Simulation summary

Calculations on the (100) surface of BaCuBr3 (P21/c) with HSE06, as a correction to r²SCAN+rVV10 yield an ionization energy I from DFT-HSE06 of 6.26 eV and an E_vac − E_C (HSE06) of 2.13 eV. With HSE06, as a correction to r²SCAN+rVV10, we obtain for the (001) surface of K2CoCr4O14·2H2O (P-1) an ionization energy I from DFT-HSE06 of 7.28 eV and an electron affinity χ of the lowest-energy surface calculated with HSE06 of 4.65 eV. With HSE06, as a correction to r²SCAN+rVV10, we obtain for the (0 1 0) surface plane of HgPrCsSe3 (Cmcm, #63) (remark: 4f levels left out) an ionization energy I from DFT-HSE06 of 3.67 eV and an electron affinity χ of the lowest-energy surface calculated with HSE06 of 1.38 eV. Calculations on the (1 0 2) surface plane of SnCdCu2Te4 (I-42m, #121) (against: Si) with HSE06, as a correction to r²SCAN+rVV10 yield an ionization energy I from DFT-HSE06 of 5.18 eV and an E_vac − E_C (HSE06) of 4.49 eV. Calculations on the (11-20) surface plane of Cd3Te2S (P3m1, #156) with HSE06, as a correction to r²SCAN+rVV10 yield an ionization energy I from DFT-HSE06 of 5.60 eV and an E_vac − E_C (HSE06) of 4.61 eV. With HSE06, as a correction to r²SCAN+rVV10, we obtain for the (2 1 1) surface plane of quadruple perovskite Cr4Cu3YO12 (remark: from the mean of two faces 0.6 eV apart; a learned potential puts a cut that couldn't be used 0.15 J/m² lower) an ionization energy I from DFT-HSE06 of 6.67 eV and an E_vac − E_C (HSE06) of 5.22 eV. Calculations on the (100) surface of MgIn2Te4 (I-4) with HSE06, as a correction to r²SCAN+rVV10 (remark: about 0.4 eV less on a face of like energy) yield an ionization energy I from DFT-HSE06 of 6.25 eV and an electron affinity χ of the lowest-energy surface calculated with HSE06 of 4.19 eV. With HSE06, as a correction to r²SCAN+rVV10, we obtain for the (1 0 0) surface plane of defect chalcopyrite Ga2HgSe4 (remark: about 0.3 eV less on a face of like energy) an ionization energy I from DFT-HSE06 of 6.72 eV and an E_vac − E_C (HSE06) of 4.95 eV.